Formula & Space group & System & Theory & Remark & Result \\
\hline
BaSr₃Zn₂ & P4mm, #99 & (110) face, 11.1 Å film & HISS & - & computed band gap 0.00 eV \\
Fe2Pd8Au & - & (001) film, about 12 Å thick (on the ordered crystal's own axes) & WC & - & density of states within about 0.2 eV of the Fermi level 0.717 states/eV per atom; spin polarisation near the Fermi level -46.47 %; largest spin moment on one atom 3.516 μB \\
LaO₁₂SbY₆ & R-3, #148 & - & r2SCAN meta-GGA & - & formation energy -3.48 eV per atom \\
ZrCoGe & Pnma & (010) surface, 5.8 Å film & HSE06 hybrid DFT & - & work function 4.26 eV \\
Al₆Au₃Sr₂ & P-62m, #189 & (10-10) face, 20.6 Å film & HSE06 hybrid DFT & - & computed band gap 0.00 eV \\
Rb2NaYCl6 & Fm-3m & - & DFT (PBEsol) & - & formation energy -2.14 eV per atom \\
cubic spinel CuO₄Rh₂ & - & F_O defect, 1 in 16 & DFT (PBEsol) & doubtful: the cells may be in different spin or electronic states, so their differences needn't come from the stated change & substitution energy -0.28 eV \\
YCo4Sn2Ge4 & I-42m & - & DFT-LDA & doubtful: it includes the strain energy of another functional's geometry & formation energy -0.46 eV per atom \\
CoCu₂Ni & P-6m2, #187 & (11-20) face, 7.4 Å film & DFT (PBEsol) & - & surface energy 2.33 J/m² \\
CuMnPd₁₄ & P4/mmm, #123 & Zn_Pd defect (site 4 of 5), 1 in 28 & r2SCAN meta-GGA & - & density of states within about 0.4 eV of the Fermi level 1.101 states/eV per atom; spin polarisation near the Fermi level -10.77 %; largest spin moment on one atom 4.227 μB \\
Ca₃FeN₃ & Cmcm, #63 & (001) face, 5.0 Å film & r2SCAN meta-GGA & doubtful: it includes the strain energy of another functional's geometry & surface energy 0.90 J/m² \\
Ga3AlP3As & Pm & Hg substituting for Al, 1 in 4 & HSE06 hybrid DFT & - & computed widest gap near the Fermi level 1.792 eV; computed gap between filled and empty levels 0.000 eV \\
HfSe₈SnTa₂ & P2/m, #10 & 2D slab, 1 layer & r2SCAN+rVV10 & - & formation energy -0.86 eV per atom \\
BaFLaS₂ & P4/nmm, #129 & (100) face, 8.3 Å film & r2SCAN meta-GGA & - & surface energy 0.71 J/m² \\
S₃SeZr₅ & Cm, #8 & - & MACE-MPA-0 (machine-learned potential) & - & bulk modulus 81 GPa \\
ScMo5 & C2/m & (100) surface, 4.8 Å film & r2SCAN meta-GGA & - & work function 4.02 eV \\
InPt₄ & I4/m, #87 & (100) face, 12.5 Å film & DFT (PBEsol) & - & surface energy 1.81 J/m² \\
chalcopyrite CdGeP₂ & - & - & PET-MAD-S 1.6+D3(BJ) (machine-learned potential) & - & bulk modulus 72 GPa \\
AlMg₂Pd₄Y & R-3m, #166 & (11-20) face, 9.0 Å film & HISS & - & computed band gap 0.00 eV \\
Ag₃Au₂In₃NiPd₆ & Cm, #8 & - & MACE-MPA-0 (machine-learned potential) & - & transverse speed of sound in a polycrystal 1.442 km/s; elastic Debye temperature 187.2 K \\
Al₄PSb₃ & Cm, #8 & - & r2SCAN meta-GGA & - & volume 27.1 Å³ per atom \\
AuTiZn₂ & F-43m, #216 & (110) face, 8.8 Å film & r2SCAN meta-GGA & - & computed band gap 0.00 eV \\
IrRu₇Si₈ & Fmmm, #69 & neutral Ir_Si defect (next to 8 Ru), 32-atom cell & HISS & doubtful & density of states within about 0.4 eV of the Fermi level 0.192 states/eV per atom \\
K2MnHgCl6 & P-1 & (110) surface, 10.8 Å film & GAM & not the ground state; doubtful: it includes the strain energy of another functional's geometry & surface energy 0.07 J/m² \\